formula, system, functional, remark, thermochemical threshold energy at 0 K [eV]
the gas-phase dissociative ionization e⁻ + PtCl2(CO) → PtCl2 + CO⁺ + 2 e⁻, -, CCSD(T)//ωB97X-D3(BJ), not checked against measurements, 15.57
gas-phase dissociative electron attachment e⁻ + SnH3(NHtBu) → SnH2(NHtBu) + H⁻, -, PBE0-D3(BJ)//ωB97X-D3(BJ), not checked against measurements, 2.31
gas-phase ion-pair formation e⁻ + InMe(OtBu) → InMe⁺ + OtBu⁻ + e⁻, -, r2SCAN-D4//ωB97X-D3(BJ), not checked against measurements, 7.57
the gas-phase dissociative ionization e⁻ + GeF4(NHMe2) → GeF4 + HNMe2⁺ + 2 e⁻, -, ωB97M-V//ωB97X-D3(BJ), not checked against measurements, 9.18
gas-phase dissociative ionization e⁻ + GaMe3(PH3) → GaMe3 + PH3⁺ + 2 e⁻, -, PBE0-D3(BJ)//ωB97X-D3(BJ), not checked against measurements, 10.05
the gas-phase dissociative ionization e⁻ + GeCl2I → GeCl2 + I⁺ + 2 e⁻, -, B2GP-PLYP-D3(BJ)//ωB97X-D3(BJ), not checked against measurements, 11.10
SnF3 + Cl⁺ + 2e⁻ channel in the electron ionization of gas-phase SnF3Cl, -, CCSD(T)//ωB97X-D3(BJ), not checked against measurements, 16.53
dissociative ionization of gas-phase BH2I by electron impact to give BH2⁺ + I + 2e⁻, -, CCSD(T)//ωB97X-D3(BJ), not checked against measurements, 11.87
gas-phase dissociative ionization e⁻ + Htriaz → CH3CHNNNHCH(CH3)2⁺ + CH3 + 2 e⁻, "parent molecule: 1,3-diisopropyltriazene", B2GP-PLYP-D3(BJ)//ωB97X-D3(BJ), this method's mean absolute error is over its lab check's limit, 9.06
gas-phase dissociative ionization e⁻ + SiMe2(OSiMe3)2 → CH3Si(O)(CH3)OSi(CH3)3⁺ (rearranged) + SiMe3 + 2 e⁻, parent molecule: octamethyltrisiloxane, B2GP-PLYP-D3(BJ)//ωB97X-D3(BJ), not checked against measurements, 11.63
gas-phase dissociative ionization e⁻ + Rh(Me-amd)(CO)2 → Rh(Me-amd)(CO)⁺ + CO + 2 e⁻, "Me-amd: N,N'-dimethylacetamidinato", PBE0-D3(BJ)//ωB97X-D3(BJ), not checked against measurements, 9.08
gas-phase electron-impact dissociative ionization Fe(C6H6) + e⁻ → Fe⁺ + C6H6 + 2e⁻, -, ωB97M-V//ωB97X-D3(BJ), not checked against measurements; spin-contaminated; a ground state's spin is unsure, 8.36
gas-phase dissociative ionization e⁻ + Ta(NtBu) → Ta + NtBu⁺ (rearranged) + 2 e⁻, -, r2SCAN-D4//ωB97X-D3(BJ), not checked against measurements; an atom's spin-orbit lowering may be too small, 11.62
the gas-phase dissociative electron attachment e⁻ + 1-C4F8 → C2F5 + C2F3⁻, parent molecule: octafluoro-1-butene, ωB97M-V//ωB97X-D3(BJ), not checked against measurements, 2.21
gas-phase dissociative electron attachment e⁻ + GeMeF2 → GeMeF + F⁻, -, ωB97M-V//ωB97X-D3(BJ), not checked against measurements, 0.46
gas-phase dissociative electron attachment e⁻ + Al(C5Me5)Me2 → Al(C5Me5)Me + CH3⁻, -, r2SCAN-D4//ωB97X-D3(BJ), not checked against measurements, 3.13